DFT (r2SCAN) run on SnPtSSe3 (P3m1), neutral Sn-on-Se antisite (site 3 of 3), 24-atom cell finished: density of states within about 0.4 eV of the Fermi level = 0.292 states/eV per atom
revPBE+D3(BJ) run on BaPI(010) slab (Cc, No. 9), 7.6 Å film (remark: doubtful: it includes the strain energy of another functional's geometry) finished: surface energy = -0.16 J/m²
mBJ run on ordered Sn0.5Ge0.5Se2 (I-4, No. 82), point defect In(Sn), under +1.5% of biaxial strain in the (001) plane, 1 in 5 finished: net spin moment of the cell = 1 μB, largest spin moment on one atom = 0.123 μB
revTPSS run on Mg3Zn3Te5Se (P31m) finished: calculated band gap = 1.32 eV
DFT (PBEsol) run on SrZrO3 (Pnma), (001) surface, 8.6 Å film finished: electron affinity = 2.28 eV
PBE+D3(BJ) run on ordered W0.25Mo0.75S1.5Se0.5 (P3m1, No. 156) finished: lattice constant a = 3.180 Å, lattice constant c = 24.51 Å
DFT-LDA run on Ga5Mo2(100) slab (P4/mbm, No. 127), 9.1 Å film finished: density of states within about 0.2 eV of the Fermi level = 0.524 states/eV per atom
DFT (r2SCAN) run on ordered Mg0.5Zn0.5O(110) slab (P4/mmm, No. 123), 8.6 Å film finished: calculated band gap = 1.75 eV; vs observed: Mg0.5Zn0.5O (alloy): band gap 4.5 eV (film)